iridium trifluoride [R-3c], (11-20) face, 12.4 Å thick film by r2SCAN+SOC (remark: doubtful: it includes the strain energy of another functional's geometry) -> surface energy per unit area 1.35 J m⁻²
Al7 Co2 Fe2 [C2/m], (010) face, 7.4 Å thick film by PBEsol -> surface energy per unit area 2.21 J m⁻²
TaPd2 [I4/mmm], (001) surface, 16.7 Å film by optB88-vdW -> surface energy per unit area 2.17 J m⁻²
Cd2Zn3S2Te3 [R3m], (11-20) surface, 8.4 Å film by r2SCAN -> surface energy per unit area 0.23 J m⁻²